Calculated properties

clean (111) surface of platinum, reaction HfCl4 → HfCl3* + Cl* at a full inhibitor layer of trimethoxy(propyl)silane (bound by Si(nPr)(OMe)3 → SiC6H15O3* + ½ H2; 1.8 per nm²), surface cell area 1.67 nm², p = 10 Pa by transition-state theory on r²SCAN+rVV10 (remark: not checked against measurements; from a constrained structure, not a true saddle; the product can fall back, so it assumes a further step that takes 1 s; the top may be a constrained point on the way into the layer; with estimated vibrations) → log10(r_net / s⁻¹) per site at 150 °C, competing reactions neglected -0.7, log10(r_net / s⁻¹) per site at 250 °C, competing reactions neglected -0.8, log10(r_net / s⁻¹) per site at 350 °C, competing reactions neglected -2.3
amorphous In-Ga oxide (In:Ga = 2:1), O atom (bonded to 2 In and 2 Ga; 3.40 Å from the defect) at an O vacancy holding one H (charge +1; as H on metal; the missing O was bonded to 2 In and 1 Ga; nearest metals Ga at 1.9 Å, In at 2.0 Å, In at 2.1 Å, Ga at 3.4 Å and In at 3.6 Å) by HSE06 on r²SCAN geometries (remark: such values missed their lab check; a learned potential made the glass) → oxygen-17 quadrupolar coupling C_Q -2.85 MHz